First-principles data

monoclinic RbCrCl$_3$ in C2/c / r2SCAN+U+rVV10 / incompressibility: 20 GPa
orthorhombic MnFe$_2$Ge$_2$ in Pmma / r²SCAN / log-log slope of magnetic moment versus volume: 0.90 / bulk modulus: 111 GPa